First-principles data

Within PET-OMAD-S (machine-learned potential), GaInBP3 (P63mc, No. 186) (biaxially strained by -1% in the (0001) plane) is found to have a lowest optical phonon at the zone centre (negative if imaginary) of 35.69 cm⁻¹. Ca3InO (Pm-3m) was studied in SevenNet-0 (machine-learned potential), where its lowest optical phonon at the zone centre (negative if imaginary) equals 92.17 cm⁻¹. Within LDA, SnGe4Si (Imm2, No. 44) is found to have a lowest optical phonon at the zone centre (negative if imaginary) of 62.96 cm⁻¹. Within PBEsol+D3(BJ), ordered Mg0.75Hg0.25S (Cmmm, No. 65) is found to have a lowest optical phonon at the zone centre (negative if imaginary) of 69.23 cm⁻¹. Rh3NiGa2 (Cmmm) was studied in PBEsol, where its lowest optical phonon at the zone centre (negative if imaginary) equals 71.40 cm⁻¹. ordered Cd0.75Hg0.25S0.25Te0.75 (P3m1, No. 156) was studied in r2SCAN, where its lowest optical phonon at the zone centre (negative if imaginary) equals 19.04 cm⁻¹. Ba2GdSbO6 (Fm-3m) was studied in MACE-MPA-0 (machine-learned potential), where its lowest optical phonon at the zone centre (negative if imaginary) equals -62.34 cm⁻¹. Within r2SCAN, Li2Pb2Se3 (C2/m) is found to have a lowest optical phonon at the zone centre (negative if imaginary) of 43.77 cm⁻¹, a mean electronic relative permittivity of 8.374 and a long-wavelength refractive index (mean over directions) of 2.894.